Computed values

At the r2SCAN+rVV10//rev-vdW-DF2 level, the reaction HCl* → Cl* + H* on Si-terminated tetragonal MoSi2(112) precovered with 4.8 Si per nm² (surface cell area 1.24 nm²) (remark: the same calculation in rev-vdW-DF2 missed its lab check on clean surfaces' barriers) shows an activation barrier from the adsorbed reactant of 0.17 eV, an energy of the transition state relative to the gas-phase reactant of -0.19 eV and an energy of the transition state less that on the clean surface, both relative to the gas of -0.14 eV.

At the r2SCAN+rVV10 level, the reaction Si-Si + NH3 → Si-NH2 + H-Si of one molecule with one Si-Si bond in amorphous SiO_x network with stoichiometry x = 1.5 (represented by Si44O66) (at one 2.36 Å bond picked for a low product, with the attacked Si bonded to 2 O and 2 Si, and the leaving Si to 2 O and 2 Si at angles of 97°, 115° and 117° to the bond) (remark: this method missed its lab check on reaction energies; the glass is a bond-switching model) shows a reaction energy (from the free gas and the empty glass, negative if favourable) of -1.65 eV.